Calculated properties

With DFT (PBEsol), we obtain for orthorhombic FeNiB₂ in Pmc2₁, #26 (+0.75% biaxial strain in the (001) plane) a strain energy of 1.292 meV/atom and an average in-plane normal stress (+ tensile, − compressive) of 3.783 GPa.
Calculations on monoclinic Ti₅C₂N₃ in C2/m, #12 (+0.5% biaxial strain in the (001) plane) with PET-OMat-S (machine-learned potential) yield a strain energy of 0.833 meV/atom and an average in-plane normal stress (+ tensile, − compressive) of 2.695 GPa.
With DFT (LDA), we obtain for rhombohedral GeBiSbTe₄ in R3m, #160 (-1% biaxial strain in the (0001) plane) a strain energy of 1.530 meV/atom and an average in-plane normal stress (+ tensile, − compressive) of -0.815 GPa.
Calculations on tetragonal NbW₂Ge₃Si₃ in I4mm, #107 (+2% biaxial strain in the (100) plane) with DFT (PBEsol) (remark: doubtful) yield a strain energy of 11.69 meV/atom.
Calculations on monoclinic Na₂In₂GeS₆ in Cc, #9 (-0.8% uniaxial strain along [001]) with DFT (PBEsol) yield a strain energy of 0.229 meV/atom and a stress along the uniaxial loading direction (positive for tension) of -0.273 GPa.
With Stillinger-Weber (force field), we obtain for trigonal Zn₂SSe in P3m1, #156 (-0.5% uniaxial strain along [0001]) a strain energy of 0.145 meV/atom and a stress along the uniaxial loading direction (positive for tension) of -0.452 GPa.
Calculations on trigonal SnGeSi in P-3m1, #164 (-2.25% uniaxial strain along [11-20], other dimensions held) with PET-OMAD-S (machine-learned potential) yield a strain energy of 4.216 meV/atom and a stress along the uniaxial loading direction (positive for tension) of -2.410 GPa.
Calculations on trigonal CdZnO₂ in P3m1, #156 (+2.4% biaxial strain in the (0001) plane, other dimensions held) with DFT (PBE) yield a strain energy of 10.66 meV/atom and an average in-plane normal stress (+ tensile, − compressive) of 4.793 GPa.